Computed values

reaction Ir(Me-amd)(CO)2* → Ir(Me-amd)(CO)* + CO* on Ir(111) precovered with 5.6 NH per nm², 1.61 nm² cell, Me-amd: N,N'-dimethylacetamidinate by harmonic transition-state theory on rev-vdW-DF2 (remark: this method missed its lab check on clean surfaces' barriers; the layer has a lower arrangement that the search missed; the saddle has no imaginary mode on a rigid slab; the layer rearranges into a higher form than its reference, and a lower one may exist; the search may have missed a lower arrangement of the layer; may be too fast, as any rise to the separated fragments isn't counted) -> log₁₀ of the forward rate constant kf (s⁻¹) at 200 °C 7.5, log₁₀ of the forward rate constant kf (s⁻¹) at 300 °C 8.5, log₁₀ of the forward rate constant kf (s⁻¹) at 400 °C 9.1, log₁₀ of the reaction probability per gas-surface collision at 300 °C, without blocking by the layer 0.0
the reaction RuOF4* → RuF4* + O* on Ru(0001) precovered with 7.9 CO per nm², 1.02 nm² cell by harmonic transition-state theory on r2SCAN+rVV10//rev-vdW-DF2 (remark: the same calculation in rev-vdW-DF2 missed its lab check on clean surfaces' barriers; may be too fast, as any rise to the separated fragments isn't counted) -> log₁₀ of the forward rate constant kf (s⁻¹) at 200 °C 11.0, log₁₀ of the forward rate constant kf (s⁻¹) at 300 °C 11.4, log₁₀ of the forward rate constant kf (s⁻¹) at 400 °C 11.6, log₁₀ of the reaction probability per gas-surface collision at 300 °C, without blocking by the layer 0.0
the reaction Rh(CH2CHCH2)(CO)* → Rh(CH2CHCH2)* + CO* on Rh(100) by harmonic transition-state theory on rev-vdW-DF2 (remark: this method missed its lab check on barriers) -> log₁₀ of the forward rate constant kf (s⁻¹) at 200 °C 10.0, log₁₀ of the forward rate constant kf (s⁻¹) at 300 °C 10.4, log₁₀ of the forward rate constant kf (s⁻¹) at 400 °C 10.7, log10 kb (s⁻¹ per site, unit coverages) at 300 °C 10.4
the reaction Al(CH3)2Cl2* + Cu* → Al(CH3)Cl2* + Cu(CH3)* on Al/Cu-terminated θ-CuAl2(101) by harmonic transition-state theory on rev-vdW-DF2 (remark: this method missed its lab check on barriers; a lower path, on which other bonds change too, may exist) -> log₁₀(k1/s⁻¹), forward step, per site with θ = 1 for each adsorbed reactant, T = 200 °C 1.1, log₁₀(k1/s⁻¹), forward step, per site with θ = 1 for each adsorbed reactant, T = 300 °C 3.2, log₁₀(k1/s⁻¹), forward step, per site with θ = 1 for each adsorbed reactant, T = 400 °C 4.7, log10 kb (s⁻¹ per site, unit coverages) at 300 °C 2.7
the reaction AlH2(N(CH3)3)* → AlH2* + N(CH3)3* on Al-terminated NiAl(100) by harmonic transition-state theory on RPBE//rev-vdW-DF2 (remark: only an estimate, as no saddle converged) -> log₁₀ of the forward rate constant kf (s⁻¹) at 200 °C 4.9, log₁₀ of the forward rate constant kf (s⁻¹) at 300 °C 6.4, log₁₀ of the forward rate constant kf (s⁻¹) at 400 °C 7.4, log10 kb (s⁻¹ per site, unit coverages) at 300 °C 7.0
N2O(ad) → N2(ad) + O(ad) on EtCp/Mo(110) (EtCp precoverage 2.3 × 10¹⁴ cm⁻²), 1.75 nm² surface supercell by harmonic transition-state theory on r2SCAN+rVV10//rev-vdW-DF2 (remark: the same calculation in rev-vdW-DF2 missed its lab check on clean surfaces' barriers; an adsorbed state may be short-lived; it may split as it lands) -> log₁₀ of the forward rate constant kf (s⁻¹) at 200 °C 12.3, log₁₀ of the forward rate constant kf (s⁻¹) at 300 °C 12.5, log₁₀ of the forward rate constant kf (s⁻¹) at 400 °C 12.6
reaction Ti(CH2)(CH3)Cp2* → Ti(CH3)Cp2* + CH2* on N/Ti-terminated TiN(100) by harmonic transition-state theory on optB88-vdW//rev-vdW-DF2 (remark: the same calculation in rev-vdW-DF2 missed its lab check on barriers; the barrier may be too low, as DFT didn't follow the whole path) -> log₁₀ of the forward rate constant kf (s⁻¹) at 200 °C 0.3, log₁₀ of the forward rate constant kf (s⁻¹) at 300 °C 2.6, log₁₀ of the forward rate constant kf (s⁻¹) at 400 °C 4.2, log10 kb (s⁻¹ per site, unit coverages) at 300 °C 4.4
surface reaction CCC_ads → C2_ads + C_ads at the Co/Si-terminated (110) surface of CoSi2 by harmonic transition-state theory on r2SCAN+rVV10//rev-vdW-DF2 (remark: the same calculation in rev-vdW-DF2 missed its lab check on barriers) -> log₁₀ of the forward rate constant kf (s⁻¹) at 200 °C -6.7, log₁₀ of the forward rate constant kf (s⁻¹) at 300 °C -3.2, log₁₀ of the forward rate constant kf (s⁻¹) at 400 °C -0.8, log10 kb (s⁻¹ per site, unit coverages) at 300 °C -0.1
Al(C2H5)F* fragmentation step giving AlF* + C2H5* on a RuAl(110) slab with an Al/Ru mixed termination by harmonic transition-state theory on r2SCAN+rVV10//rev-vdW-DF2 (remark: the same calculation in rev-vdW-DF2 missed its lab check on barriers; the slab's lower magnetic state isn't used) -> log₁₀ of the forward rate constant kf (s⁻¹) at 200 °C 11.5, log₁₀ of the forward rate constant kf (s⁻¹) at 300 °C 11.6, log₁₀ of the forward rate constant kf (s⁻¹) at 400 °C 11.7, log10 kb (s⁻¹ per site, unit coverages) at 300 °C 8.1
Si2H6* → SiH3SiH2* + H* step on Ni/Si-terminated NiSi(111) carrying 0.6 preadsorbed 1,4-diisopropyl-1,4-diazabutadiene (iPr-dad) ligands per nm², 1.54 nm² cell, iPr-dad: 1,4-diisopropyl-1,4-diazabutadiene by harmonic transition-state theory on optB88-vdW//rev-vdW-DF2 (remark: the same calculation in rev-vdW-DF2 missed its lab check on clean surfaces' barriers; an adsorbed state may be short-lived) -> log₁₀ of the forward rate constant kf (s⁻¹) at 200 °C 12.8, log₁₀ of the forward rate constant kf (s⁻¹) at 300 °C 12.8, log₁₀ of the forward rate constant kf (s⁻¹) at 400 °C 12.9
SiH4* dissociation into SiH3* and H* on the Si-terminated (112) surface of tetragonal MoSi2 with 4.8 preadsorbed Cl atoms per nm², 1.24 nm² surface supercell by harmonic transition-state theory on r2SCAN+rVV10//rev-vdW-DF2 (remark: the same calculation in rev-vdW-DF2 missed its lab check on clean surfaces' barriers; the saddle has no imaginary mode on a rigid slab) -> log₁₀ of the forward rate constant kf (s⁻¹) at 200 °C 9.9, log₁₀ of the forward rate constant kf (s⁻¹) at 300 °C 10.0, log₁₀ of the forward rate constant kf (s⁻¹) at 400 °C 10.1